compound & symmetry & case & method & result \\
\hline
PbS₅Sn₄ & I4, No. 79 & - & HISS & average electron effective mass 0.30 m_0 \\
Ge₂SiTa₃W₃ & P-6, No. 174 & - & PET-OMat-S (machine-learned potential) & bulk modulus 224 GPa \\
AuBi₂Pt & R-3m, No. 166 & neutral bismuth-site vacancy (V_Bi), 28-atom supercell, referenced to the pure elements & PBEsol & defect formation energy 1.11 eV \\
MoPt3Cu2 & P4/mmm & (101) surface, 5.3 Å film & optB88-vdW & E_vac − E_F 5.39 eV \\
Al₆CoCu₂Ni₃ & P4mm, No. 99 & substitutional mercury impurity at the aluminum site (Hg_Al) (site 2 of 6), 16.7% Hg doping & LDA & density of states within about 0.4 eV of the Fermi energy 0.387 states/eV per atom; spin polarization near the Fermi level 0.60 %; total spin moment per cell 0.102 μB; maximum site-projected spin moment 0.103 μB \\
Pd2Ni2AgIn5 & P3m1 & - & r2SCAN & unit cell dimension a 4.435 angstrom; cell parameter along the c axis 10.88 angstrom \\
Br₅Cs₂MoO & I4mm, No. 107 & (100) surface plane, thickness t = 3.7 Å & r²SCAN+D3(BJ) & maximum site-projected spin moment 0.460 μB \\
Fe3Pt & P63/mmc & (0001) surface, 10.6 Å film & r2SCAN & density of states within about 0.2 eV of the Fermi energy 0.840 states/eV per atom; maximum site-projected spin moment 3.166 μB \\
SnTi₂ & I4/mmm, No. 139 & (001) surface plane, thickness t = 9.0 Å & r²SCAN+SOC & surface energy σ 2.76 J/m² \\
LaTe₃Zr & C2/m, No. 12 & (100) surface plane, thickness t = 12.6 Å & HSE06 & calculated bandgap 0.00 eV \\
SrCuSF & P4/nmm & (100) surface, 17.5 Å film & PBEsol & CBM depth below vacuum 2.07 eV \\
AsCs₄P₅ & Cm, No. 8 & - & PBEsol & average electron effective mass 0.55 m_0 \\